Calculated properties

gaseous GaCl2I, name: dichloroiodogallium
functional: PBE0-D3(BJ)//ωB97X-D3(BJ)
remark: not checked against measurements
adiabatic ionization energy: 9.81 eV
adiabatic electron affinity: 2.03 eV

single Ga atom on freestanding 1H-WSe₂ monolayer with one Se vacancy in the top Se layer
functional: r2SCAN+rVV10
remark: not checked against measurements; assumes that the spin changes freely
barrier to pass through the sheet from where it lands (from above): 4.05 eV
barrier to pass through the sheet from where it lands (from below): 3.24 eV

unsupported 8-cation-layer HfO₂ (100) slab cleaved from the tetragonal P42/nmc phase, indices referred to a 3.6 × 3.6 × 5.2 Å cell, 1 × (2 N substituting for 3 O) per 37 Å² surface cell on each side
functional: r2SCAN+rVV10
remark: the same calculation in HSE06 missed its lab check; it may have no barrier to the lower form; only metastable; the k-mesh can miss a band edge
ionisation energy (from the bulk band edge, mean of both faces): 6.44 eV

amorphous indium gallium zinc oxide with an atomic ratio of In:Ga:Zn = 2:1:2, O atom (neighbours Ga at 1.84 Å (which has 3 O), Zn at 2.01 Å (4 O), In at 2.23 Å (5 O), Ga at 2.31 Å (5 O); 2.82 Å from the defect) at an O vacancy (charge +1; the missing O was bonded to 2 Ga and 1 Zn; nearest metals Ga at 1.6 Å, Ga at 1.9 Å, Zn at 2.1 Å, Zn at 3.0 Å and In at 3.2 Å)
functional: r²SCAN
remark: not checked against measurements; a learned potential made the glass; this form is never the stable one in HSE06
isotropic ¹⁷O hyperfine coupling: -38.9 MHz
principal ¹⁷O hyperfine value (smallest in size): -28.8 MHz
principal ¹⁷O hyperfine value (middle in size): -29.0 MHz
principal ¹⁷O hyperfine value (largest in size): -58.9 MHz

amorphous In-Ga-Zn oxide (In:Ga:Zn = 2:1:1), O atom (bonded to 2 In and 1 Zn; 3.44 Å from the defect) at an O vacancy holding one H (charge -1; as H on metal; the missing O was bonded to 3 In and 1 Zn; nearest metals Ga at 1.6 Å, In at 1.7 Å, In at 2.4 Å, Zn at 3.0 Å and In at 3.6 Å)
functional: r²SCAN
remark: not checked against measurements; a learned potential made the glass; metals trap two of the electrons, and in HSE06 such forms are almost never as stable as charge +1; without the cell's charged background, about 0.2 eV higher per unit of positive charge; with the core hole its sign may differ
initial-state O 1s binding-energy shift (relative to its element's mean in the defect-free film): -0.12 eV
initial-state O 1s binding-energy shift (relative to the same atom without the defect): -0.08 eV

amorphous InGaZnO₄ generated with a cooling rate of 270 K/ps, Zn atom (bonded to 4 O; 2.62 Å from the defect) at interstitial H (charge +1; as a hydroxyl; nearest metals Ga at 2.4 Å, Zn at 2.5 Å, Zn at 2.6 Å, In at 2.9 Å and Zn at 2.9 Å)
functional: LAK on r2SCAN geometries
remark: such values missed their lab check; a learned potential made the glass; includes a lasting rearrangement of the glass
quadrupole coupling C_Q of ⁶⁷Zn: 39.1 MHz

(101) face of alpha-cristobalite SiO₂ carrying 4.9 hydroxyls per square nanometre as single silanols, C atom (in C7H12HfNO2; bonded to 3 H and N; one of 2 alike) of the adsorbed product of the step O-Hf(C5H5)(NMe2)2* + H2O2 → O-Hf(C5H5)(NMe2)(OOH)* + HNMe2 (earlier: HfCp(NMe2)3 binds at O-H and loses NMe2 as HNMe2), adsorbate coverage of 0.61 per nm²
functional: r2SCAN+rVV10
remark: the product may have lower forms
shortest bond length C-H: 1.09 Å
longest bond length C-H: 1.10 Å
bond length C-N: 1.46 Å
height above the adsorbate-free surface's top heavy atom: 3.3 Å

Si(100)-(2×1), with one F on each dimer atom, etch step (*Si)2(*SiF)SiF + HF(g) → (*Si)(*SiF)SiF2 + *SiH (HF breaking the Si-Si back bond; doped with P; P in place of a subsurface Si, two bonds from the site), 1.18 nm² cell
functional: r2SCAN+rVV10
remark: a state is metallic, and so sensitive to the k-mesh; for very heavy doping, and the dopant's effect is uncertain by about 0.1 eV
zero-point correction to the reaction energy (from the separated reactants to the product): 0.02 eV

amorphous In-Ga oxide (In:Ga = 1:1), In atom (bonded to 5 O at 2.04 to 2.23 Å), defect-free, quenched sample 1
functional: r2SCAN with semicore states
remark: such values missed their lab check, which had only other elements; a learned potential made the glass
quadrupole coupling C_Q of ¹¹⁵In: 195 MHz

Nb-doped SnO₂ (P42/mnm, 6.25% of Sn sites substituted, 1.7×10²¹ cm⁻³), non-SOC calculation, ordered array of neutral impurities, host at its undoped r2SCAN lattice constants
functional: TASK on r2SCAN geometries
remark: the same calculation in HSE06 missed its lab check; dopant states pin the Fermi level, so the carrier count is an estimate
calculated change in the band gap on doping (between the host-like band edges): 0.222 eV

gas-phase dissociative electron attachment e⁻ + Mo(NtBu)F → Mo(NtBu) + F⁻
functional: B2GP-PLYP-D3(BJ)//ωB97X-D3(BJ)
remark: not checked against measurements; a ground state's spin is unsure; spin-contaminated
thermochemical threshold energy at 0 K: 2.88 eV

polar orthorhombic (Pca21) Hf0.5Zr0.5O2 with Gd on 12.5% of the cation sites, Ce on 6.25% of the cation sites and compensating vacancies on 3.12% of the O sites, stress-free, one quasi-random Hf13Zr13Gd4Ce2O62 cell
functional: HSE06
remark: not checked against measurements; the polar phase is strongly distorted; a more distorted form of the stress-free polar phase is lower
Hill bulk modulus: 202 GPa
Hill shear modulus: 80 GPa

bare tungsten(110), reaction [C2H5S]* + HfCl4 → Cl* + [C2H5S]HfCl3* at a full inhibitor layer of diethyl sulfide (bound by Et2S → C2H5S* + C2H5*; 2.7 per nm²), 1.48 nm² slab cell, gas phase at 10 Pa
functional: transition-state theory on optB88-vdW//r2SCAN+rVV10
remark: not checked against measurements; an unconfirmed saddle; with estimated vibrations
log10 of the rate constant of the reaction from the adsorbed state in s⁻¹ (250 °C): 10.4

the product complex of the gas-phase reaction MoO2Br2 + SiH(NH2)3 → MoH(O)2Br + SiBr(NH2)3, singlet; second reactant: a molecular model of a hydride on nitride; surface modeled: silicon nitride
functional: ωB97X-D3(BJ)
Si-Br distance (bond that the reaction forms): 2.20 Å
Si-Br Mayer bond order (bond that the reaction forms): 1.20

reaction Rh(acac)(CO)2(g) + 19/4 O2(g) → Rh(s) + 3 CO2(g) + 4 CO(g) + 7/2 H2O(g), acac: acetylacetonate
functional: r2SCAN+rVV10//rev-vdW-DF2
remark: this method missed its lab check, putting depositions too far uphill
electronic reaction energy: -15.32 eV
reaction free energy with each gas at 1 bar (200 °C): -18.73 eV
reaction free energy with each gas at 1 bar (300 °C): -19.41 eV
reaction free energy with each gas at 1 bar (400 °C): -20.08 eV

pristine (100) surface of TiN, reaction [C2H5O]* + Ru(EtCp)2 → EtCp* + [C2H5O]Ru(EtCp) (Ru(EtCp)2 = bis(ethylcyclopentadienyl)ruthenium) at a full inhibitor layer of ethanol (bound by EtOH → C2H5O* + ½ H2; 6.7 per nm²), less one molecule per cell,, 1.78 nm² slab cell, gas phase at 10 Pa
functional: transition-state theory on rev-vdW-DF2//r2SCAN+rVV10
remark: not checked against measurements; a lower path may exist; from a constrained structure, not a true saddle; its electronic state is in doubt; with estimated vibrations
Arrhenius activation energy of the reaction from the adsorbed state (250 °C): 6.12 eV
log10 of the rate constant of the reaction from the adsorbed state in s⁻¹ (250 °C): -45.5

the fcc Cu(111) / one sheet of graphene / fcc Cu(111) junction, listed from the bottom up, strained by up to 1.3%, close-packed rows parallel, the two leads aligned, taking the sheet's zigzag rows
functional: r2SCAN+rVV10
remark: the same calculation in r2SCAN missed its lab check; an idealized interface
work of adhesion (between the graphene and the upper Cu): 0.52 J/m²

gas-phase reaction HfCpCl3 + cyclo[CH2SiH2CH2SiH2] → Hf(CH2SiH2CH2SiH2Cl)CpCl2, second reactant: a molecular model of a carbosilane ring of two Si; surface modeled: a low-k organosilicate
functional: ωB97X-D3(BJ)
remark: another of the model's groups binds in the highest saddle, which may lie too low
activation entropy at 298 K and 1 bar (from separated reactants, singlet path): -206.5 J/(mol K)
zero-point contribution to the activation enthalpy (from separated reactants, singlet path): 6.7 kJ/mol

gaseous MoO3, name: molybdenum trioxide
functional: binary-encounter-Bethe (BEB) theory on Hartree-Fock orbitals with an ωB97M-V threshold
remark: not checked against measurements; Hartree-Fock's electronic state may differ from DFT's
total electron-impact ionization cross section at 12 eV: 0.0303 Å²
total electron-impact ionization cross section at 15 eV: 0.455 Å²
total electron-impact ionization cross section at 20 eV: 1.89 Å²
total electron-impact ionization cross section at 30 eV: 4.31 Å²
total electron-impact ionization cross section at 50 eV: 6.63 Å²
total electron-impact ionization cross section at 70 eV: 7.49 Å²

one Au atom on free-standing monolayer 1H-WS2 with one S vacancy in the upper face
functional: HSE06+rVV10 on r2SCAN+rVV10 geometries
remark: not checked against measurements
barrier to pass through the sheet from where it lands (from above): 6.64 eV
barrier to pass through the sheet from where it lands (from below): 4.46 eV

Ir + Ir system (two neutral atoms in free space), energy: CM frame, scattering: classical, potential: repulsive part, state: lowest found
functional: scalar-relativistic PBE0
remark: not checked against measurements
momentum-transfer cross section (at 100 eV): 5.24 Å²
momentum-transfer cross section (at 300 eV): 3.64 Å²
momentum-transfer cross section (at 1000 eV): 2.23 Å²
momentum-transfer cross section (at 3000 eV): 1.32 Å²

TiHI₃* → TiI₃* + H* on the Al-terminated Al₃Ti(110) surface
functional: harmonic transition-state theory on optB88-vdW//rev-vdW-DF2
remark: the same calculation in rev-vdW-DF2 missed its lab check on barriers; the saddle has no imaginary mode on a rigid slab
log10 of the forward rate constant in s⁻¹ (200 °C): 6.4
log10 of the forward rate constant in s⁻¹ (300 °C): 7.5
log10 of the forward rate constant in s⁻¹ (400 °C): 8.4
log10 of the backward rate constant in s⁻¹ (300 °C, per site at unit coverages): 9.6

isolated neutral Sc–Tl diatomic system, lowest potential curve found, separated-atom asymptote set to zero
functional: scalar-relativistic Hartree-Fock
remark: not checked against measurements
interaction energy (0.3 Å apart): 9624.4 eV
interaction energy (0.35 Å apart): 6466.8 eV
interaction energy (0.4 Å apart): 4451.0 eV
interaction energy (0.45 Å apart): 3148.4 eV
interaction energy (0.5 Å apart): 2295.0 eV
interaction energy (0.6 Å apart): 1297.7 eV

a shorted capacitor of wurtzite AlN (0001) between Cu(001) electrodes, 8 cation planes thick, fcc Cu strained to fit the film, abrupt single-domain model
functional: LDA on r2SCAN+rVV10 geometries
remark: the same calculation in r2SCAN+rVV10 missed its lab check; the electrode is strained by up to 6.4%; includes any change in the interface's bonding
change in the electron barrier on polarization switching (pointing away from the electrode minus toward it): 0.84 eV